Q: What does r2SCAN+rVV10 give for the reaction Cl* + H* → HCl(g) (recombinative desorption) at neighbouring atoms of two dimers in one row (Ge-Cl and Ge-H) on otherwise clean Ge(001)-2×1 in which one Ga atom replaces the first atom's dimer partner (2.56 nm² cell) (remark: the saddle may be that of another motion)?
A: The d(Cl–H) at the TS (bond formed) is 1.30 Å, the d(Ge–H) at the TS (bond cleaved) is 2.72 Å, the d(Ge–Cl) at the TS (bond cleaved) is 3.69 Å and the lower bound on the imaginary mode frequency at the first-order saddle point is 44 1/cm.